Computed values

According to PBEsol on HSE06 geometries, a Si_Al-Si_Al pair in theta-aluminum oxide (No. 12) (charge -1, spin 1/2, on the Al site with 4 O at a mean 1.77 Å and the Al site with 6 O at a mean 1.93 Å, about Cs symmetry) (remark: this charge is never the stable one) has a combined contribution of all aluminum atoms to the net spin magnetisation of 0.34 electrons, a combined contribution of all oxygen atoms to the net spin magnetisation of 0.38 electrons and a combined contribution of all silicon atoms to the net spin magnetisation of 0.28 electrons. At the DD-PBE0 on HSE06 geometries level, a Zr_Al-V_N pair in aluminum nitride (AlN) (charge 0, spin 1, about Cs symmetry) shows a combined contribution of all aluminum atoms to the net spin magnetisation of 0.75 electrons, a combined contribution of all nitrogen atoms to the net spin magnetisation of 0.46 electrons and a combined contribution of all zirconium atoms to the net spin magnetisation of 0.79 electrons.